1. Sn2Si3C2Ge3 (P1), neutral C vacancy (next to 1 Si), 30-atom cell: GGA-PBE maximum atomic displacement in the host lattice 0.453 angstrom
2. Al3N6Sc2Y (#5), neutral H interstitial (H_{i}), simulation box of 36 atoms: GGA-PBEsol maximum atomic displacement in the host lattice 0.282 angstrom